Simulation summary

amorphous In-Ga-Zn-O (In:Ga:Zn = 2:1:1), O atom (bonded to 2 In, 1 Ga and 1 Zn; 3.20 Å from the defect) at an O vacancy holding two H (charge +2; as one H on metal and a hydroxyl; the missing O was bonded to 1 In, 1 Ga and 2 Zn; nearest metals In at 1.8 Å, Zn at 2.0 Å, Zn at 2.2 Å, Ga at 2.4 Å and Zn at 3.6 Å) / LAK on r2SCAN geometries (remark: such values missed their lab check; a learned potential made the glass; the sign means little, as η is near 1) / ¹⁷O quadrupolar coupling constant C_Q -1.17 MHz
amorphous In-Zn oxide (In:Zn = 2:1), O atom (bonded to 3 In and 1 Zn; to 2 In and 1 Zn without the defect; 3.61 Å from the defect) at interstitial H (charge -1; as a hydroxyl; nearest metals In at 2.5 Å, Zn at 2.6 Å, In at 2.7 Å, In at 2.9 Å and In at 2.9 Å) / HSE06 on r2SCAN geometries (remark: such values missed their lab check; a learned potential made the glass; it may ionize in a larger cell; metals trap two of the electrons, and in HSE06 such forms are almost never as stable as charge +1; includes a lasting rearrangement of the glass) / ¹⁷O quadrupolar coupling constant C_Q -2.57 MHz